Calculated properties

Compound & Space group & Functional & μ₀M (noncollinearity allowed) [T] & E$_{FM}$ − E$_{min}$ (minimum over collinear and non-collinear orders) [meV per magnetic atom] \\
\hline
IrMn$_{2}$ & Cmcm & r²SCAN & 0.00 & 343 \\